Simulation summary

According to r2SCAN+U, CaFe2O4-type NaCrTiO₄ has a cell volume per atom of 10.2 Å^3/atom. At the r²SCAN level, PdHf₂O₆ [R3̄m] shows a cell volume per atom of 13.1 Å^3/atom. According to r2SCAN+U+rVV10, hohmannite (Fe2O(SO4)2·8H2O) [P-1] has a largest atom-resolved magnetic moment of 3.96 μB, a saturation magnetization of 0.00 T and an energetic preference for ferromagnetism over the lowest-lying alternative ordering of -123 meV per magnetic atom. At the r²SCAN level, Ni₂Cu₃(0001) surface [P3̄m1] shows a γ_surf of 1.62 J m⁻².